Calculated properties

| formula | case | functional | remark | segregation energy from an interstitial site in bulk Mo (negative if bound) [eV] |
|---|---|---|---|---|
| B at the Σ17 (530)[001] STGB in bcc Mo | most stable interstitial site, solute coverage of 1 atom per 0.87 nm² | r2SCAN | this method missed its lab check | -3.23 |